Calculated properties

formula  symmetry  case  theory  remark  result
orthorhombic Sr2CdSb2 (strontium cadmium antimonide)  Cmc21, no. 36  (110) surface plane, 9.1 Å thick layer  HSE12  doubtful: it includes the strain energy of another functional's geometry  surface energy γ 0.74 J/m2
rhombohedral Po2Bi2Se  R-3m, no. 166  I atom occupying a Se lattice site (I_Se), site fraction 1/7  r²SCAN+D3(BJ)  -  a-axis length 4.412 Å; lattice parameter c 30.90 Å; mean dopant-site bond length (CN = 6) 3.343 Å; change in average atomic volume 1.318 %
Sc5Cu4Al  -  (101) film, about 13 Å thick ({510} on the underlying cubic axes), with Pd for the outermost Cu  DFT (PBEsol)  -  average DOS within approximately ±0.2 eV of the Fermi level 0.832 states/eV per atom; spin polarisation in the vicinity of the Fermi level 2.86 %; maximum site-projected spin moment 0.143 μB
monoclinic intermetallic ScPdIn2  C2/m, no. 12  Pb atom occupying an In lattice site (Pb_In) (12-fold site), site fraction 1/16  PET-MAD-S 1.6 (machine-learned potential)  -  energy of substitution 0.32 eV
tetragonal intermetallic CoPtNi2Al4  I4/mmm, no. 139  -  PBEsol+DMFT  -  largest long-lived d-shell local moment in the paramagnetic state 0.425 μB; largest equal-time local magnetic moment of any d shell 1.369 μB
orthorhombic Sc2SiSe(001) surface  Cmcm, no. 63  5.6 Å thick layer  r²SCAN+SOC  -  E_vac − E_F 3.42 eV
TaNb2  Cmmm  neutral Ta-on-Nb antisite (next to 8 Nb), 24-atom cell, Ta-rich  HSE06 hybrid DFT  doubtful: it includes the strain energy of another functional's geometry  E_f 0.01 eV
NbTi2Si2C5  P3m1  Ge substituting for C (next to 3 Si and 1 Ti), 1 in 15  r²SCAN+rVV10  -  average DOS within approximately ±0.4 eV of the Fermi level 0.296 states/eV per atom